First-principles data

Nb6PdGa (space group Pm-3) by HSE12s -> DOS within ~0.4 eV of EF 1.068 states/eV per atom
Zr5Ti4Ir4 (space group I4/m), (110) surface, 14.9 Å film by HSE12 -> DOS within ~0.2 eV of EF 0.384 states/eV per atom
yttrium scandium telluride (Y2ScTe2) (space group P4/mbm) by HSE12s -> calculated Eg 0.00 eV
Mn-Ru-Co-Sn compound MnRuCoSn (space group F-43m), (110) surface, 6.4 Å thick film by N12 -> magnetic moment per atom 0.98 Bohr magnetons per atom
lanthanum aluminum selenide (La2Al2Se) (space group R-3m), (11-20) surface, 8.7 Å thick film by hybrid DFT (HSE06) -> calculated Eg 0.00 eV
Y-Pt-Ga compound YPt2Ga, (10-10) slab, ~11 Å thick, indexed on the ordered crystal's axes, outermost Pt replaced by Au by WC -> calculated Eg 0.00 eV
cadmium tin oxide (CdSn5O6) (space group Pm), 2D form, 1L by r²SCAN+D3(BJ) -> avg. NN distance rNN 2.162 Å, vertical height h between the lowest and highest atoms 2.379 Å, unit-cell parameter a 4.132 Å, lattice constant b 10.64 Å
Co-Cu-Ag-Al compound Co2CuAg3Al4 (space group Amm2) by DFT (r2SCAN) (remark: doubtful: the cell and its end members may not have kept one structure) -> mixing energy relative to CoCu2Al2 and CoAg2Al2 in the I4/mmm structure 13.54 meV per atom